ordered SnS1.5Te0.5 (No. 164); HSE06+D3(BJ); calculated band gap 1.06 eV
BiNbO4 (C2/c); LC-ωPBE; calculated band gap 8.85 eV [measured: BiNbO4 (phase not stated): band gap 3.5 eV]
BrILa2Pt2 (No. 12); HSE06+D3(BJ); calculated band gap 1.50 eV
GeMgRb2Te4 (No. 121); TM; calculated band gap 0.93 eV
ordered Cd0.8Mg0.2S (No. 119); CAM-B3LYP; calculated band gap 5.05 eV
CaPbF6 (Fm-3m), at 4 GPa; HISS (remark: doubtful: the k-points may have missed a band edge, or a crossing of bands); calculated band gap 7.43 eV
MnFe2Co3 (P4/mmm); BLYP; calculated band gap 0.00 eV
N2OZr2 (No. 12); r2SCAN+rVV10; calculated band gap 2.56 eV